Calculated properties

the (001) TiZrGe2Te2 surface in P4mm (Te-terminated, with Zr beneath and, on the other side, Te-terminated, with Ti beneath) was studied in r²SCAN+rVV10, where its γ_avg equals 0.24 J/m², its cleavage energy per unit area equals 30.4 meV/Å^2 and its mean surface stress (fxx + fyy)/2 (tension positive) equals 0.6 N/m.
the (01-12) W3Y2Ba6O18 surface in R-3m (Y-terminated, with BaO beneath, from the bulk band edges) was studied in r2SCAN, where its E_vac − E_CBM equals 0.20 eV.
the (100) Al2Sr3Ge4 surface in C2/m (Sr-terminated, with SrGe beneath) was studied in r2SCAN, where its vacuum work function equals 2.91 eV.
the (20-1) CoEr3Si3 surface in C2/m (Er-terminated, with Er2Si beneath) was studied in r2SCAN, where its tensile surface stress τ averaged over in-plane directions equals 1.1 N/m.
Within r²SCAN with HSE06 band edges, Li_Sr in NbGaSr2O6 in I4/m (in the growth that favours it most) (remark: further charges may be stable) is found to have a defect formation energy at the valence band maximum (q = +1) of 2.24 eV, a defect formation energy at the valence band maximum (q = 0) of 2.66 eV and a defect formation energy at the valence band maximum (q = -1) of 3.34 eV.
Within DD-RSH-CAM, v_O in V2MgAg2BaO8 in P-3 (site 6g at 0.09 0.33 0.68) is found to have a trap level Et − Ev (2+/+) of 2.58 eV and a trap depth Ec − Et (2+/+) of 3.21 eV.
Within r2SCAN, the (110) InBa surface in Cmcm (Ba-terminated, with In, Ba and In beneath) is found to have a surface energy γ of 0.56 J/m².
the (110) SnPdAg2F8 surface in P-1 (F-terminated, with F and F beneath, from the bulk band edges) was studied in HSE06, where its E_vac − E_CBM equals 4.87 eV.
Within r2SCAN, the (101) Al2GeS surface in I-42d (terminated by a half-occupied layer of Al, with S, Al and Ge beneath) is found to have a surface relaxation Δz of the outer Al atoms (relative to the slab center, outward positive) of -0.60 Å.
Within HSE06, the (01-12) SrHfB2O6 surface in R-3 (O-terminated, with B, O, O and SrHf beneath, from the bulk band edges) is found to have an E_vac − E_CBM of 1.44 eV.
Sb_Te in rock-salt lead telluride in Fm-3m (in the growth that favours it most) was studied in r²SCAN+rVV10 with HSE06 band edges, where its defect formation energy at the valence band maximum (q = +1) equals 1.10 eV, its defect formation energy at the valence band maximum (q = 0) equals 0.70 eV and its defect formation energy at the valence band maximum (q = -1) equals 0.70 eV.
Migration of the oxygen interstitial in C54 titanium disilicide was studied in r2SCAN, where its Em along [1 0 0] equals 0.48 eV and its upper bound for the barrier height of long-range 3-D migration equals 0.52 eV.